{"compound": "HI adsorbed on N(CH₃)₂-precovered Mo(110) with 4.5 N(CH₃)₂ per nm²", "system": "in-plane cell area 1.12 nm²", "method": "RPBE//rev-vdW-DF2", "remark": "the same calculation in rev-vdW-DF2 missed its lab check on clean surfaces; the layer rearranges into a higher form than its reference, and a lower one may exist", "energy of adsorption (negative = exothermic) [eV]": 0.58}
{"compound": "C₂H₆ adsorbed on germanium (100)-(2×1) with one OH and one H on every dimer, the OH groups lined up on the same side of the row", "system": "molecular adsorption, coverage 0.78 nm⁻²", "method": "r2SCAN+rVV10", "remark": "not checked against measurements", "adsorption energy, defined as E(adsorbate/surface) − E(surface) − E(free adsorbate) [eV]": -0.24}